Computed values

In the lab, PbCu2SiS4 (α, trigonal) shows a density of 5.0664 g/cm³ (calculated from X-ray cell).
Q: What does r²SCAN give for PbCu2SiS4 [I-42m]?
A: The mass per unit volume is 5.07 g cm⁻³, the formation energy ΔE$_{cp}$ relative to the most competing phases is 48 meV/atom and the cohesive energy is 3.93 eV per atom.

Q: What does r²SCAN give for AgNaO [Cmme]?
A: The mass per unit volume is 5.32 g cm⁻³, the formation energy ΔE$_{cp}$ relative to the most competing phases is 23 meV/atom and the cohesive energy is 3.14 eV per atom.

In the lab, TlF (Pbcm) shows a density of 8.36 g/cm³ (293 K) and a cohesive energy of 582 kJ/mol (heats of formation).
Task: estimate the r²SCAN result for thallous fluoride [I4$_{1}$/amd].
Answer: mass per unit volume 6.52 g cm⁻³, formation energy ΔE$_{cp}$ relative to the most competing phases 29 meV/atom and cohesive energy 3.32 eV per atom

Task: estimate the r²SCAN result for LiGaH4 [C2221].
Answer: mass per unit volume 1.71 g cm⁻³, formation energy ΔE$_{cp}$ relative to the most competing phases 19 meV/atom and cohesive energy 2.44 eV per atom

Task: estimate the r2SCAN+rVV10 result for ZnBiO$_{2}$I [Amm2].
Answer: mass per unit volume 7.40 g cm⁻³ and cohesive energy 3.48 eV per atom

Task: estimate the GGA-PBE result for Chevrel-phase Mo$_{6}$BaS$_{8}$.
Answer: mass per unit volume 5.36 g cm⁻³, formation energy ΔE$_{cp}$ relative to the most competing phases 0 meV/atom, cohesive energy 5.21 eV per atom and DOS(E$_{F}$) 0.87 per eV per atom

Task: estimate the r2SCAN+rVV10 result for Ca$_{3}$CCl$_{2}$ [Immm].
Answer: mass per unit volume 2.63 g cm⁻³ and cohesive energy 4.25 eV per atom

In the lab, ZnCuRbS2 (tetragonal, I4/mmm) shows a density of 4.34 g/cm³ (X-ray density).
Task: estimate the r²SCAN result for ZnCuRbS$_{2}$ [I$\bar{4}$m2].
Answer: mass per unit volume 4.41 g cm⁻³, formation energy ΔE$_{cp}$ relative to the most competing phases 24 meV/atom and cohesive energy 3.32 eV per atom

Q: What does r²SCAN give for ThOs2Si2 [I4/mmm] (no spin)?
A: The mass per unit volume is 12.75 g cm⁻³, the cohesive energy is 7.13 eV per atom and the DOS(E$_{F}$) is 0.492 per eV per atom.

Task: estimate the r²SCAN result for LuSeO$_{3}$F [P2$_{1}$/m].
Answer: mass per unit volume 5.52 g cm⁻³, formation energy ΔE$_{cp}$ relative to the most competing phases 4 meV/atom and cohesive energy 5.22 eV per atom

Q: What does r²SCAN give for Fe$_{2}$LaBaON$_{3}$ [C2/m]?
A: The mass per unit volume is 6.16 g cm⁻³ and the cohesive energy is 5.18 eV per atom.

Task: estimate the r²SCAN result for nickel(IV) fluoride [Cmce].
Answer: mass per unit volume 3.95 g cm⁻³, formation energy ΔE$_{cp}$ relative to the most competing phases 40 meV/atom, cohesive energy 3.16 eV per atom and DOS(E$_{F}$) 0.43 per eV per atom

Q: What does r²SCAN give for MnLiF$_{4}$ [I4$_{1}$md]?
A: The mass per unit volume is 3.44 g cm⁻³, the formation energy ΔE$_{cp}$ relative to the most competing phases is -11 meV/atom and the cohesive energy is 4.36 eV per atom.

Q: What does r2SCAN+U give for GaNi$_{2}$OF$_{5}$ [Pmn2$_{1}$]?
A: The mass per unit volume is 5.05 g cm⁻³ and the formation energy ΔE$_{cp}$ relative to the most competing phases is 9 meV/atom.

Q: What does GGA-PBE give for t-sodium tetrathioantimonate?
A: The mass per unit volume is 2.74 g cm⁻³, the formation energy ΔE$_{cp}$ relative to the most competing phases is 4 meV/atom and the cohesive energy is 3.05 eV per atom.

Task: estimate the r2SCAN+U result for CrTiF7 [Imma].
Answer: mass per unit volume 3.04 g cm⁻³

Q: What does r²SCAN give for CrCu$_{6}$O$_{8}$Br [Fm$\bar{3}$m]?
A: The mass per unit volume is 5.87 g cm⁻³, the cohesive energy is 4.18 eV per atom and the DOS(E$_{F}$) is 0.06 per eV per atom.

Task: estimate the GGA-PBE result for LuB3O6 [Ibam].
Answer: mass per unit volume 5.15 g cm⁻³ and cohesive energy 6.86 eV per atom

Q: What does GGA-PBE give for TlCrCl3 [C2/c]?
A: The mass per unit volume is 4.34 g cm⁻³, the formation energy ΔE$_{cp}$ relative to the most competing phases is 28 meV/atom and the cohesive energy is 3.11 eV per atom.

Q: What does GGA-PBE give for Mn$_{2}$LiF$_{6}$ [P2$_{1}$/c]?
A: The mass per unit volume is 3.55 g cm⁻³, the formation energy ΔE$_{cp}$ relative to the most competing phases is -2 meV/atom, the cohesive energy is 4.35 eV per atom and the DOS(E$_{F}$) is 0.15 per eV per atom.

Task: estimate the r²SCAN result for Ta$_{2}$TiB$_{6}$ [P6/mmm].
Answer: mass per unit volume 9.83 g cm⁻³, formation energy ΔE$_{cp}$ relative to the most competing phases 29 meV/atom, cohesive energy 7.26 eV per atom and DOS(E$_{F}$) 0.24 per eV per atom

Task: estimate the r2SCAN+U result for double perovskite TiNiLa$_{2}$O$_{6}$.
Answer: mass per unit volume 6.54 g cm⁻³ and formation energy ΔE$_{cp}$ relative to the most competing phases 25 meV/atom

Task: estimate the rev-vdW-DF2 result for Sn3Ge2As2Te5 [P3m1].
Answer: mass per unit volume 6.21 g cm⁻³ and DOS(E$_{F}$) 0.034 per eV per atom

Task: estimate the r²SCAN result for Ni3Sn [Pmmn].
Answer: mass per unit volume 9.76 g cm⁻³, formation energy ΔE$_{cp}$ relative to the most competing phases 14 meV/atom, cohesive energy 4.43 eV per atom and DOS(E$_{F}$) 0.57 per eV per atom